{"formula": "GaAl3Sb4", "sg": "P-4m2", "xc": "PET-OMat-S (machine-learned potential)", "directionally averaged lattice thermal conductivity κ_L at 300 K [W m-1 K-1]": 27.41, "lattice thermal conductivity κ_⊥ (normal to c) at 300 K [W m-1 K-1]": 28.71, "c-axis lattice thermal conductivity at 300 K [W m-1 K-1]": 24.81, "isotropic average of the lattice thermal conductivity tensor at 300 K in the absence of isotopic disorder [W m-1 K-1]": 27.81}
{"formula": "TiHf2SiO8", "sg": "No. 119", "case": "3 GPa", "xc": "PET-OMat-S+D3(BJ) (machine-learned potential)", "directionally averaged lattice thermal conductivity κ_L at 300 K [W m-1 K-1]": 5.066, "lattice thermal conductivity κ_⊥ (normal to c) at 300 K [W m-1 K-1]": 4.781, "c-axis lattice thermal conductivity at 300 K [W m-1 K-1]": 5.637, "isotropic average of the lattice thermal conductivity tensor at 300 K in the absence of isotopic disorder [W m-1 K-1]": 5.080}
{"formula": "HgCd3SeTe3", "sg": "No. 160", "xc": "r²SCAN", "remark": "doubtful", "directionally averaged lattice thermal conductivity κ_L at 300 K [W m-1 K-1]": 1.490, "lattice thermal conductivity κ_⊥ (normal to c) at 300 K [W m-1 K-1]": 1.674, "c-axis lattice thermal conductivity at 300 K [W m-1 K-1]": 1.121, "isotropic average of the lattice thermal conductivity tensor at 300 K in the absence of isotopic disorder [W m-1 K-1]": 1.501}
{"formula": "BN", "sg": "No. 216", "xc": "PBEsol", "directionally averaged lattice thermal conductivity κ_L at 300 K [W m-1 K-1]": 893.4, "isotropic average of the lattice thermal conductivity tensor at 300 K in the absence of isotopic disorder [W m-1 K-1]": 1891, "expt.": "thermal conductivity 6 W/(cm K) (cubic, polycrystal)"}
{"formula": "chalcopyrite ZnSiN2", "case": "3 GPa", "xc": "PET-MAD-S 1.6+D3(BJ) (machine-learned potential)", "directionally averaged lattice thermal conductivity κ_L at 300 K [W m-1 K-1]": 59.32, "lattice thermal conductivity κ_⊥ (normal to c) at 300 K [W m-1 K-1]": 58.54, "c-axis lattice thermal conductivity at 300 K [W m-1 K-1]": 60.88, "isotropic average of the lattice thermal conductivity tensor at 300 K in the absence of isotopic disorder [W m-1 K-1]": 63.56}
{"formula": "B1 MgSe", "case": "-0.75% uniaxial strain parallel to [111]", "xc": "r²SCAN", "directionally averaged lattice thermal conductivity κ_L at 300 K [W m-1 K-1]": 11.30, "lattice thermal conductivity κ_⊥ (normal to c) at 300 K [W m-1 K-1]": 11.06, "c-axis lattice thermal conductivity at 300 K [W m-1 K-1]": 11.77, "isotropic average of the lattice thermal conductivity tensor at 300 K in the absence of isotopic disorder [W m-1 K-1]": 11.68}
{"formula": "Al5GaP6", "sg": "No. 21", "xc": "PET-MAD-S 1.6+D3(BJ) (machine-learned potential)", "directionally averaged lattice thermal conductivity κ_L at 300 K [W m-1 K-1]": 48.27, "isotropic average of the lattice thermal conductivity tensor at 300 K in the absence of isotopic disorder [W m-1 K-1]": 49.29}
{"formula": "SrCaO2", "sg": "P4/mmm", "case": "1 + 1 superlattice", "xc": "PBEsol", "directionally averaged lattice thermal conductivity κ_L at 300 K [W m-1 K-1]": 5.898, "lattice thermal conductivity κ_⊥ (normal to c) at 300 K [W m-1 K-1]": 6.120, "c-axis lattice thermal conductivity at 300 K [W m-1 K-1]": 5.453, "isotropic average of the lattice thermal conductivity tensor at 300 K in the absence of isotopic disorder [W m-1 K-1]": 5.919}